## Nb$_{4}$CN$_{2}$ (space group I4/mmm, no. 139), ε$_{biax}$ = +1.5% in the (001) plane, all other strains zero
PBEsol results
density of states within about 0.2 eV of the Fermi level: 0.481 states/eV per atom

## CuNaSe (space group P4/nmm, no. 129), -2.4% axial strain in the [110] direction
HSE06 results
calculated band gap: 1.3 eV